DFT results

formula, system, functional, remark, result
reaction Rh(acac)(cod)* → Rh(cod)* + acac* on Rh(111), "acac: acetylacetonate, cod: 1,5-cyclooctadiene", harmonic transition-state theory on rev-vdW-DF2, this method missed its lab check on barriers, log10 of the forward rate coefficient in s⁻¹ at 200 °C 10.0; log10 of the forward rate coefficient in s⁻¹ at 300 °C 10.7; log10 of the forward rate coefficient in s⁻¹ at 400 °C 11.2; log10 of the reverse reaction rate per site in s⁻¹ at unit coverages and 300 °C 9.4; log10 of the reactive sticking probability at 300 °C 0.0
reaction Mo((CH3)3CN)2Cl2* + Al(CH3)3* → Mo((CH3)3CN)2Cl* + Al(CH3)3Cl* on Mo(110), -, harmonic transition-state theory on rev-vdW-DF2, "this method missed its lab check on barriers; only an estimate, as no saddle converged", "log10 k_fwd (s⁻¹ per site, unit coverages) at 200 °C 3.6; log10 k_fwd (s⁻¹ per site, unit coverages) at 300 °C 5.2; log10 k_fwd (s⁻¹ per site, unit coverages) at 400 °C 6.3"
elementary step CH3C* + O* → CH2C* + OH* on Ir(211), -, harmonic transition-state theory on optB88-vdW//rev-vdW-DF2, the same calculation in rev-vdW-DF2 missed its lab check on barriers, "log10 k_fwd (s⁻¹ per site, unit coverages) at 200 °C -1.1; log10 k_fwd (s⁻¹ per site, unit coverages) at 300 °C 1.2; log10 k_fwd (s⁻¹ per site, unit coverages) at 400 °C 2.9; log10 of the reverse reaction rate per site in s⁻¹ at unit coverages and 300 °C 3.1"
RuO(CH3)F3* → RuOF3* + CH3* on Ru(0001), -, harmonic transition-state theory on RPBE//rev-vdW-DF2, further bonds break past the saddle, log10 of the forward rate coefficient in s⁻¹ at 200 °C 8.2; log10 of the forward rate coefficient in s⁻¹ at 300 °C 9.2; log10 of the forward rate coefficient in s⁻¹ at 400 °C 9.9; log10 of the reverse reaction rate per site in s⁻¹ at unit coverages and 300 °C 3.6
dissociation of adsorbed SiH2OCH3 into adsorbed CH3O and SiH2 on the Si-terminated TaSi2(10-12) surface, -, harmonic transition-state theory on RPBE//rev-vdW-DF2, the surface itself rearranges, log10 of the forward rate coefficient in s⁻¹ at 200 °C 10.7; log10 of the forward rate coefficient in s⁻¹ at 300 °C 11.1; log10 of the forward rate coefficient in s⁻¹ at 400 °C 11.4
reaction cyclo[CH(Si)CHCHCHCH]* → (Cp)* + Si* on Si-terminated hexagonal MoSi2(10-11), -, harmonic transition-state theory on RPBE//rev-vdW-DF2, -, log10 of the forward rate coefficient in s⁻¹ at 200 °C 3.3; log10 of the forward rate coefficient in s⁻¹ at 300 °C 5.2; log10 of the forward rate coefficient in s⁻¹ at 400 °C 6.6; log10 of the reverse reaction rate per site in s⁻¹ at unit coverages and 300 °C 8.3
the reaction AlH(CH3)2* + RuCl2(CO)3* → AlH(CH3)2Cl* + RuCl(CO)3* on Al-terminated RuAl(100), -, harmonic transition-state theory on optB88-vdW//rev-vdW-DF2, "the same calculation in rev-vdW-DF2 missed its lab check on barriers; close to its periodic image, so may depend on the cell's size; only an estimate, as no saddle converged", "log10 k_fwd (s⁻¹ per site, unit coverages) at 200 °C 11.4; log10 k_fwd (s⁻¹ per site, unit coverages) at 300 °C 11.8; log10 k_fwd (s⁻¹ per site, unit coverages) at 400 °C 12.0; log10 of the reverse reaction rate per site in s⁻¹ at unit coverages and 300 °C 6.8"
CH2C(CH2)OH* dissociation to CH2C(CH)OH* + H* at the (111) surface of nickel, -, harmonic transition-state theory on optB88-vdW//rev-vdW-DF2, the same calculation in rev-vdW-DF2 missed its lab check on barriers, log10 of the forward rate coefficient in s⁻¹ at 200 °C 8.1; log10 of the forward rate coefficient in s⁻¹ at 300 °C 9.0; log10 of the forward rate coefficient in s⁻¹ at 400 °C 9.6; log10 of the reverse reaction rate per site in s⁻¹ at unit coverages and 300 °C 7.9
CH3C(O)CHC(O)O* dissociation to CH3C(O)CHCO* + O* at the (111) surface of copper, -, harmonic transition-state theory on rev-vdW-DF2, this method missed its lab check on barriers, log10 of the forward rate coefficient in s⁻¹ at 200 °C 1.1; log10 of the forward rate coefficient in s⁻¹ at 300 °C 3.3; log10 of the forward rate coefficient in s⁻¹ at 400 °C 4.9; log10 of the reverse reaction rate per site in s⁻¹ at unit coverages and 300 °C 10.5
the reaction SiH3OCH(CH2N(CH3)2)(CH3)* → dmap* + SiH3* on Si-terminated NiSi2(111), dmap: 1-dimethylamino-2-propoxide, harmonic transition-state theory on rev-vdW-DF2, this method missed its lab check on barriers; it probably has a faster way to split, log10 of the forward rate coefficient in s⁻¹ at 200 °C 6.7; log10 of the forward rate coefficient in s⁻¹ at 300 °C 7.5; log10 of the forward rate coefficient in s⁻¹ at 400 °C 8.1; log10 of the reverse reaction rate per site in s⁻¹ at unit coverages and 300 °C -1.1; log10 of the reactive sticking probability at 300 °C -3.4
the reaction CH3CH2CH2* → CH3CHCH2* + H* on Al-terminated γ-TiAl(110), -, harmonic transition-state theory on r2SCAN+rVV10//rev-vdW-DF2, the same calculation in rev-vdW-DF2 missed its lab check on barriers; the slab's lower magnetic state isn't used, log10 of the forward rate coefficient in s⁻¹ at 200 °C 4.1; log10 of the forward rate coefficient in s⁻¹ at 300 °C 5.6; log10 of the forward rate coefficient in s⁻¹ at 400 °C 6.6; log10 of the reverse reaction rate per site in s⁻¹ at unit coverages and 300 °C 3.9
reaction Al(dmap)I* → AlI* + dmap* on Al-terminated θ-CuAl2(001), dmap: 1-dimethylamino-2-propoxide, harmonic transition-state theory on RPBE//rev-vdW-DF2, DFT didn't follow the whole path, log10 of the forward rate coefficient in s⁻¹ at 200 °C -2.6; log10 of the forward rate coefficient in s⁻¹ at 300 °C 0.1; log10 of the forward rate coefficient in s⁻¹ at 400 °C 2.0; log10 of the reverse reaction rate per site in s⁻¹ at unit coverages and 300 °C 3.9
HCl_ads + O_ads -> OH_ads + Cl_ads on t-WSi2(112) (Si-terminated), -, harmonic transition-state theory on rev-vdW-DF2, this method missed its lab check on barriers; the surface itself rearranges; a lower minimum lies just before the saddle, "log10 k_fwd (s⁻¹ per site, unit coverages) at 200 °C 12.4; log10 k_fwd (s⁻¹ per site, unit coverages) at 300 °C 12.2; log10 k_fwd (s⁻¹ per site, unit coverages) at 400 °C 12.1"
the reaction Al(CH3CH(CH2)CH3)2(N(CH3)2)* → Al(CH3CH(CH2)CH3)(N(CH3)2)* + CH3CH(CH2)CH3* on Al-terminated Al3Ti(110), -, harmonic transition-state theory on RPBE//rev-vdW-DF2, -, log10 of the forward rate coefficient in s⁻¹ at 200 °C 10.7; log10 of the forward rate coefficient in s⁻¹ at 300 °C 11.0; log10 of the forward rate coefficient in s⁻¹ at 400 °C 11.2; log10 of the reverse reaction rate per site in s⁻¹ at unit coverages and 300 °C 5.4; log10 of the reactive sticking probability at 300 °C -7.1
AlHCl2* dissociation to AlHCl* + Cl* at the (0001) surface of cobalt, -, harmonic transition-state theory on optB88-vdW//rev-vdW-DF2, the same calculation in rev-vdW-DF2 missed its lab check on barriers; a bond is so stretched that an adsorbate may be little more than its pieces; the path may not begin at the reactant's pose, log10 of the forward rate coefficient in s⁻¹ at 200 °C 12.3; log10 of the forward rate coefficient in s⁻¹ at 300 °C 12.3; log10 of the forward rate coefficient in s⁻¹ at 400 °C 12.3
elementary step SiH3CH2CHCH2* → CH2CHCH2* + SiH3* on CoSi(100) with mixed Co/Si termination, -, harmonic transition-state theory on RPBE//rev-vdW-DF2, it probably has a faster way to split, log10 of the forward rate coefficient in s⁻¹ at 200 °C 2.9; log10 of the forward rate coefficient in s⁻¹ at 300 °C 4.8; log10 of the forward rate coefficient in s⁻¹ at 400 °C 6.1; log10 of the reverse reaction rate per site in s⁻¹ at unit coverages and 300 °C 4.1; log10 of the reactive sticking probability at 300 °C -5.3
the reaction Mo(HCl)(NH)Cl2* → Mo(NH)Cl2* + HCl* on Mo/N-terminated β-Mo2N(001), -, harmonic transition-state theory on optB88-vdW//rev-vdW-DF2, the same calculation in rev-vdW-DF2 missed its lab check on barriers, log10 of the forward rate coefficient in s⁻¹ at 200 °C 11.6; log10 of the forward rate coefficient in s⁻¹ at 300 °C 12.0; log10 of the forward rate coefficient in s⁻¹ at 400 °C 12.3; log10 of the reverse reaction rate per site in s⁻¹ at unit coverages and 300 °C 9.7
the reaction SiHF2* → SiHF* + F* on Ni/Si-terminated NiSi(010) (axes b < a < c), -, harmonic transition-state theory on optB88-vdW//rev-vdW-DF2, the same calculation in rev-vdW-DF2 missed its lab check on barriers, log10 of the forward rate coefficient in s⁻¹ at 200 °C 10.0; log10 of the forward rate coefficient in s⁻¹ at 300 °C 10.5; log10 of the forward rate coefficient in s⁻¹ at 400 °C 10.7; log10 of the reverse reaction rate per site in s⁻¹ at unit coverages and 300 °C 6.4
Cl loss from MoCl5* to give MoCl4* and Cl* on the Si-terminated (110) facet of Mo3Si already carrying 5.2 I adatoms per nm², 1.35 nm² cell, harmonic transition-state theory on RPBE//rev-vdW-DF2, "an adsorbed state may be short-lived; may be too fast, as any rise to the separated fragments isn't counted", log10 of the forward rate coefficient in s⁻¹ at 200 °C 12.0; log10 of the forward rate coefficient in s⁻¹ at 300 °C 12.2; log10 of the forward rate coefficient in s⁻¹ at 400 °C 12.3
"surface dissociation step SiC(ad) → C(ad) + Si(ad) on RhAl(110), Al/Rh termination", -, harmonic transition-state theory on r2SCAN+rVV10//rev-vdW-DF2, the same calculation in rev-vdW-DF2 missed its lab check on barriers; the saddle has no imaginary mode on a rigid slab, log10 of the forward rate coefficient in s⁻¹ at 200 °C 4.4; log10 of the forward rate coefficient in s⁻¹ at 300 °C 5.9; log10 of the forward rate coefficient in s⁻¹ at 400 °C 6.9; log10 of the reverse reaction rate per site in s⁻¹ at unit coverages and 300 °C 8.8
W(110): C2H2* → 2 CH*, -, harmonic transition-state theory on RPBE//rev-vdW-DF2, -, log10 of the forward rate coefficient in s⁻¹ at 200 °C 2.2; log10 of the forward rate coefficient in s⁻¹ at 300 °C 4.2; log10 of the forward rate coefficient in s⁻¹ at 400 °C 5.6; log10 of the reverse reaction rate per site in s⁻¹ at unit coverages and 300 °C 0.9; log10 of the reactive sticking probability at 300 °C 0.0
TiH(NH)F(ads) → Ti(NH)F(ads) + H(ads) on TiN(100) with mixed N/Ti termination, -, harmonic transition-state theory on RPBE//rev-vdW-DF2, -, log10 of the forward rate coefficient in s⁻¹ at 200 °C -2.4; log10 of the forward rate coefficient in s⁻¹ at 300 °C 0.4; log10 of the forward rate coefficient in s⁻¹ at 400 °C 2.3; log10 of the reverse reaction rate per site in s⁻¹ at unit coverages and 300 °C 8.9
"SiFCH3* -> SiCH3* + F* on PtSi(011) with Si termination, in the b < a < c setting", -, harmonic transition-state theory on r2SCAN+rVV10//rev-vdW-DF2, the same calculation in rev-vdW-DF2 missed its lab check on barriers, log10 of the forward rate coefficient in s⁻¹ at 200 °C 6.9; log10 of the forward rate coefficient in s⁻¹ at 300 °C 7.8; log10 of the forward rate coefficient in s⁻¹ at 400 °C 8.5; log10 of the reverse reaction rate per site in s⁻¹ at unit coverages and 300 °C 3.8
"CCCCC_ads → CCCC_ads + C_ads on RhSi(011) (MnP prototype, Si surface termination, Miller indices for b < a < c)", -, harmonic transition-state theory on RPBE//rev-vdW-DF2, -, log10 of the forward rate coefficient in s⁻¹ at 200 °C -5.1; log10 of the forward rate coefficient in s⁻¹ at 300 °C -1.8; log10 of the forward rate coefficient in s⁻¹ at 400 °C 0.5; log10 of the reverse reaction rate per site in s⁻¹ at unit coverages and 300 °C 3.8
CH3CH(CH2)CH3 ligand loss from adsorbed Al(CH3CH(CH2)CH3)(acac) giving surface-bound Al(acac) and CH3CH(CH2)CH3 species on CoAl(110) (Al/Co-terminated), acac: acetylacetonate, harmonic transition-state theory on r2SCAN+rVV10//rev-vdW-DF2, the same calculation in rev-vdW-DF2 missed its lab check on barriers; the program warned about an electronic state; an earlier saddle may be higher; the slab's lower magnetic state isn't used, log10 of the forward rate coefficient in s⁻¹ at 200 °C 8.2; log10 of the forward rate coefficient in s⁻¹ at 300 °C 9.4; log10 of the forward rate coefficient in s⁻¹ at 400 °C 10.2
"F atom transfer from adsorbed AlClF2 to the Al-terminated Al3Ta(110) surface, leaving AlClF*", -, harmonic transition-state theory on r2SCAN+rVV10//rev-vdW-DF2, the same calculation in rev-vdW-DF2 missed its lab check on barriers, log10 of the forward rate coefficient in s⁻¹ at 200 °C 4.0; log10 of the forward rate coefficient in s⁻¹ at 300 °C 5.6; log10 of the forward rate coefficient in s⁻¹ at 400 °C 6.7; log10 of the reverse reaction rate per site in s⁻¹ at unit coverages and 300 °C 13.0; log10 of the reactive sticking probability at 300 °C 0.0
reaction CH3CH* → CH2CH* + H* on Si-terminated ZrSi2(021) (axes c < a < b), -, harmonic transition-state theory on optB88-vdW//rev-vdW-DF2, the same calculation in rev-vdW-DF2 missed its lab check on barriers, log10 of the forward rate coefficient in s⁻¹ at 200 °C 7.9; log10 of the forward rate coefficient in s⁻¹ at 300 °C 8.7; log10 of the forward rate coefficient in s⁻¹ at 400 °C 9.3; log10 of the reverse reaction rate per site in s⁻¹ at unit coverages and 300 °C 5.1